{"compound": "hexagonal barium calcium oxide BaCa3O4", "space_group": "P6_3/mmc, hexagonal", "method": "PBEsol", "bulk modulus B_0 [GPa]": 95}
{"compound": "cubic magnesium gallium nitride Mg6Ga2N", "space_group": "Fm-3m, cubic", "method": "r2SCAN", "bulk modulus B_0 [GPa]": 61}
{"compound": "rhombohedral scandium indium gallium nitride ScIn2Ga2N5", "space_group": "R3m, rhombohedral", "method": "MACE-MPA-0 (machine-learned potential)", "bulk modulus B_0 [GPa]": 119}
{"compound": "hexagonal Ba-Cu-Sn compound BaCuSn", "space_group": "P-6m2, hexagonal", "method": "PBEsol", "bulk modulus B_0 [GPa]": 45}
{"compound": "orthorhombic chromium molybdenum iron silicide Cr2MoFe6Si3", "space_group": "Immm, orthorhombic", "method": "MACE-MPA-0 (machine-learned potential)", "bulk modulus B_0 [GPa]": 231}
{"compound": "tetragonal LaRh2B2N", "space_group": "I4/mmm, tetragonal", "method": "MACE-MPA-0 (machine-learned potential)", "bulk modulus B_0 [GPa]": 198}
{"compound": "triclinic K2SeSO8", "space_group": "P1, triclinic", "method": "PBE0", "remark": "doubtful: it relaxed to a cell whose proportions differ from the given one's by over 8%", "bulk modulus B_0 [GPa]": 18}
{"compound": "PdSnSb", "space_group": "F-43m", "method": "PET-OMat-S (machine-learned potential)", "bulk modulus B_0 [GPa]": 82}
{"compound": "monoclinic KRbNa2ZrS3Se", "space_group": "Cm, monoclinic", "method": "PBEsol", "bulk modulus B_0 [GPa]": 13}
{"compound": "hexagonal scandium aluminum germanide ScAlGe", "space_group": "P-62m, hexagonal", "method": "PET-OMat-S (machine-learned potential)", "bulk modulus B_0 [GPa]": 83}
{"compound": "tetragonal calcium cadmium silicide CaCdSi", "space_group": "P4/nmm, tetragonal", "method": "PET-OMAD-S (machine-learned potential)", "bulk modulus B_0 [GPa]": 56}
{"compound": "BaPdSi2", "space_group": "R-3m", "method": "PBEsol", "bulk modulus B_0 [GPa]": 78}